Computed values

MnCo3 (space group P4/mmm) by MEAM (force field) → mean atomic volume 11.2 Å3/atom
S2 Se1 Te1 Zn4 (space group Pm, no. 6), -0.8% biaxial strain in the (001) plane by HSE06 → calculated direct gap E_g,dir 1.640 eV, orientationally averaged effective hole mass (harmonic average) 0.335 m_e, energy difference ΔE with respect to the unstrained lattice 1.060 meV per atom, mean in-plane stress σ_∥ (positive = tensile) -0.939 GPa
Sn1 Y2 (space group P4/nmm, no. 129) by HSE06 → bulk elastic modulus 61 GPa
tin monoxide (space group Cmce, no. 64), at 4 GPa by HSE06+D3 → lattice parameter a 4.492 Å, lattice constant b 4.963 Å, lattice parameter c 11.44 Å, ρ_calc 7.015 g/cc, mean NN distance 2.127 Å, shortest Sn nearest-neighbour distance 2.127 Å [observed: SnO (tP4, P4/nmm) at ambient pressure: density 6.45 g/cm³]
Ga1 In1 Mg1 Se4 (space group R3m, no. 160) by SevenNet-l3i5 (machine-learned potential) → elastic tensor component C44 5.90 GPa, Poisson's ratio (Voigt–Reuss–Hill average) 0.318, polycrystalline longitudinal sound velocity 2.873 km/s, isotropic aggregate V_S 1.483 km/s, θ_D from the mean sound velocity 163.4 K
Hf1 N4 Ta4 (space group I4/m, no. 87), on the lattice of HfZr4N4 by PBEsol → DOS near E_F (about ±0.2 eV) 0.372 states/eV per atom
Cu2 In2 S3 Te1 (space group C2, no. 5), at 3 GPa by HSE06 → calculated direct gap E_g,dir 1.285 eV
BaSrCl4 (space group P4/mmm) by r²SCAN → enthalpy of formation -2.88 eV atom⁻¹